Ga2AlP3 [Pm], Cd substituting for Al (site 1 of 2), 1 in 4 by PET-OMAD-S (machine-learned potential) => substitutional energy 1.8 eV
BeZnS2 [Pmn21], (010) surface, 21.7 Å film by HLE17 => EA 3.3 eV
stannite Cu₂CdSiTe₄ [I4̄2m], Ca_{Cu} defect, on 1 of 8 sublattice sites by DFT-HSE06 => calculated largest gap near E_F 1.092 eV, calculated highest occupied to lowest unoccupied eigenvalue gap 0.000 eV
RbBaHgBi [F-43m], (110) surface, 5.9 Å film by DFT-PBEsol => surface formation energy 0.3 J m⁻²
Fe3As [Pm-3m], (111) surface, 4.1 Å film by DFT-PBEsol => D(E) averaged from about 0.2 eV below to about 0.2 eV above E_F 0.813 states/eV per atom, largest local magnetic moment (spin contribution) 2.175 μ_B, MCA energy per film area (positive: easy axis, negative: easy plane) 0.855 mJ/m², M_orb for the most magnetic atomic species 0.048 μ_B
Ca2LaAu2, (101) film, about 8 Å thick (on the ordered crystal's own axes), with Mg for the outermost Ca by DFT-PBEsol => workfunction 3.2 eV
Cu8LiZn5 [C2/m] by DFT-PBEsol => volume per atom 12 A^3/atom
Ba₂Ru₇O₁₈ [P1̄], Mn_{Ru} defect (site 3 of 4), on 1 of 7 sublattice sites by DFT-PBEsol (remark: doubtful) => substitutional energy -1.6 eV
ordered InP₀.₅As₀.₂₅Sb₀.₂₅ [Cm], neutral P_{Sb} defect (site 2 of 2), 32-atom cell, μ_i = μ_i(pure element) by SG4 (remark: doubtful: it includes the strain energy of another functional's geometry) => formation energy E_f -0.2 eV
rock-salt indium phosphide [Fm3̄m], Pt_{In} defect, on 1 of 16 sublattice sites by rMS-RPBEl => D(E) averaged from about 0.4 eV below to about 0.4 eV above E_F 0.424 states/eV per atom
TiRh₈, film, in (110) orientation,, film thickness ~11 Å, {100}-oriented with respect to the parent cubic axes, Ru in place of the outermost Rh by DFT-HSE06 => workfunction 4.7 eV
Cs₂ReFBr₅ [I4mm], (1 0 0) facet, 3.7 Å thin film by r2SCAN+D3(BJ) (remark: not the ground state) => largest local magnetic moment (spin contribution) 1.611 μ_B
YBiO2I2, Te substituting for I (next to 1 Bi, 4 I, 4 O and 4 Y) in a sheet, 1 in 8 by HISS (remark: doubtful: the run may have ended in a false, metastable or unconverged electronic or spin state) => workfunction 6.7 eV
Ca5ZnO6 [C2/m], Hg substituting for Zn, 1 in 4 by DFT-HSE06 => substitutional energy 2.1 eV
MnFe₂PdNi₂, film, in (110) orientation,, thickness ≈ 7 Å, indices referred to the ordered cell, V substituted for the outermost Mn by DFT-PBEsol (remark: doubtful) => magnetic moment 1.2 μB/atom
Mg₄LaZn₈ [C2/m], Li_{Mg} defect, on 1 of 8 sublattice sites by vdW-DF (remark: doubtful: it includes the strain energy of another functional's geometry) => substitutional energy -0.1 eV